1. gaseous Ru(allyl)Br(CO)2⁺, doublet, cation of: (allyl)bromodicarbonylruthenium: ωB97X-D3(BJ) C-Ru-C angle 91 degrees, smallest C-Ru-allyl angle 99 degrees, largest C-Ru-allyl angle 120 degrees